- M-phase (P21/c) Hf0.5Zr0.5O2 (111) film with 3 layers of metal ions and vacuum on both sides, Hf/Zr alternating plane by plane, lateral cell relaxed, areas of the unrelaxed cut, unpassivated: HSE06 on r2SCAN+rVV10 geometries (remark: this method missed its lab check; the k-mesh can miss a band edge) bulk-referenced ionization potential (average of the two surfaces) 7.99 eV
- freestanding ZrO2 membrane with (111) faces and 5 cation layers, derived from the polar oIII polymorph (Pca2_1), polar c axis, NH2⁻ groups added to the positive face and H⁺ ions to the negative face, 1 of each per 46 Å² surface cell: one-shot HSE06 on r2SCAN+rVV10 orbitals and geometries (remark: not checked against measurements; sensitive to the arrangement of H; the k-mesh can miss a band edge) ionisation potential at the positive polar surface 6.79 eV, ionization potential of the negatively polarized surface 6.73 eV, electron affinity (EA) on the face with positive polarisation charge 1.64 eV, P− surface electron affinity 1.58 eV, calculated band gap (counting any surface states) 5.15 eV
- a free-standing (100) film of 2 cation layers cut from polar orthorhombic (Pca21) HfO2, polar axis c, with 2 H2O taken up on each face per 25 Å² cell: one-shot HSE06 on r2SCAN+rVV10 orbitals and geometries (remark: not checked against measurements; sensitive to the arrangement of H; the k-mesh can miss a band edge) average ionization potential of the two surfaces 7.12 eV, mean of the top- and bottom-surface EAs 0.85 eV, calculated band gap (counting any surface states) 6.27 eV
- free-standing wz-AlN(10-10) (bulk space group P6_3mc, thickness of 2 cation layers), bare surfaces: HSE06 on r2SCAN+rVV10 geometries (remark: not checked against measurements; it may have no barrier to the lower form; only metastable; the k-mesh can miss a band edge) average ionization potential of the two surfaces 6.40 eV, mean of the top- and bottom-surface EAs 2.62 eV, calculated band gap (counting any surface states) 3.77 eV
- unsupported (-201) thin film of β-phase (C2/m) Ga2O3 with a thickness of 6 cation layers, planes indexed in a 12.2 × 3.0 × 5.8 Å lattice, (2×1) surface mesh, loading of 4 HF/45 Å² on each face: one-shot HSE06 on r2SCAN+rVV10 orbitals and geometries (remark: this method missed its lab check; sensitive to the arrangement of H; the k-mesh can miss a band edge) bulk-referenced ionization potential (average of the two surfaces) 7.67 eV
- unsupported monoclinic θ-Al2O3(001) film (C2/m, 7 cation layers), indices in the a, b, c = 11.8, 2.9, 5.6 Å setting, adsorbate-free: one-shot HSE06 on r2SCAN+rVV10 orbitals and geometries (remark: not checked against measurements; the k-mesh can miss a band edge) surface ionization potential on the side where the vacuum level lies higher 9.48 eV, ionisation energy on the lower-vacuum-level side 7.71 eV, higher-vacuum-level-side electron affinity 4.79 eV, lower-vacuum-level-side electron affinity 3.02 eV, calculated band gap (counting any surface states) 4.68 eV
- a free-standing (101) film of 6 cation layers cut from tetragonal (P42/nmc) Hf0.5Zr0.5O2, indexed on a 3.6 × 3.6 × 5.2 Å cell, Hf and Zr in alternate planes, bare, doped with 1 Si for Hf per 45 Å² cell, dopants in the middle layers: r2SCAN+rVV10 (remark: not checked against measurements; the k-mesh can miss a band edge) surface ionization potential on the side where the vacuum level lies higher 7.17 eV, ionisation energy on the lower-vacuum-level side 7.07 eV, higher-vacuum-level-side electron affinity 3.08 eV, lower-vacuum-level-side electron affinity 2.98 eV, calculated band gap (counting any surface states) 4.10 eV
- free-standing wz-ZnO(10-10) (bulk space group P6_3mc, thickness of 6 cation layers), 2×1 slab, +1 O (as peroxide) per surface per 34 Å² cell: one-shot HSE06 on r2SCAN+rVV10 orbitals and geometries (remark: not checked against measurements; the k-mesh can miss a band edge) average ionization potential of the two surfaces 7.43 eV, mean of the top- and bottom-surface EAs 5.42 eV, calculated band gap (counting any surface states) 2.01 eV
- M-phase (P21/c) Hf0.5Zr0.5O2 (-111) film with 6 layers of metal ions and vacuum on both sides, Hf and Zr in alternate planes, bare, doped with 2 Y for Hf and 1 O vacancy per 44 Å² cell, dopants in the outermost cation layer: one-shot HSE06 on r2SCAN+rVV10 orbitals and geometries (remark: not checked against measurements; the k-mesh can miss a band edge) dopant-side surface ionization potential 6.46 eV, ionization energy (IE) on the side opposite the dopants 7.59 eV, electron affinity of the surface near the dopants 1.45 eV, electron affinity of the far surface 2.57 eV, calculated band gap (counting any surface states) 5.02 eV
- free-standing slab model of the anatase (I41/amd) TiO2 (100) surface containing 8 cation layers, 4 adsorbed HF per face in a 2×1 cell (72 Å²): one-shot HSE06 on r2SCAN+rVV10 orbitals and geometries (remark: this method missed its lab check; sensitive to the arrangement of H; the k-mesh can miss a band edge) bulk-referenced ionization potential (average of the two surfaces) 8.73 eV
- (001) slab in vacuum with 4 cation layers cleaved from bulk α-PbO2-type SnO2 (space group Pbcn), indices in the a, b, c = 4.7, 5.7, 5.2 Å setting, adsorbate-free: one-shot HSE06 on r2SCAN+rVV10 orbitals and geometries (remark: this method missed its lab check; it may have no barrier to the lower form; only metastable; the k-mesh can miss a band edge) bulk-based ionization potential (IP) of the surface with higher E_vac 9.34 eV, ionisation energy I from bulk E_v at the face with lower E_vac 9.16 eV
- freestanding HfO2 membrane with (001) faces and 6 cation layers, derived from the polar oIII polymorph (Pca2_1), c-axis polarization, 1×2 cell (52 Å²) containing 1 O vacancy and 1 Be in place of Hf, the dopants in the outermost cation plane on the P− side, with 2 OH⁻ adsorbed on P+ and 2 H⁺ on P−: r2SCAN+rVV10 (remark: not checked against measurements; includes a lasting rearrangement of the host; sensitive to the arrangement of H; the k-mesh can miss a band edge) ionisation potential at the positive polar surface 6.83 eV, ionization potential of the negatively polarized surface 6.11 eV, electron affinity (EA) on the face with positive polarisation charge 2.47 eV, P− surface electron affinity 1.76 eV, calculated band gap (counting any surface states) 4.36 eV
- freestanding Hf0.5Zr0.5O2 membrane with (001) faces and 6 cation layers, derived from the polar oIII polymorph (Pca2_1), polar axis c, Hf and Zr in alternate planes, 1×2 cell, with 2 × (OH⁻ added on the positive face and H⁺ added on the negative face), doped with 1 Ti for Hf per 53 Å² cell, dopants in the middle layers: r2SCAN+rVV10 (remark: not checked against measurements; sensitive to the arrangement of H; the k-mesh can miss a band edge) ionisation potential at the positive polar surface 6.89 eV, ionization potential of the negatively polarized surface 5.80 eV, electron affinity (EA) on the face with positive polarisation charge 3.34 eV, P− surface electron affinity 2.25 eV, calculated band gap (counting any surface states) 3.56 eV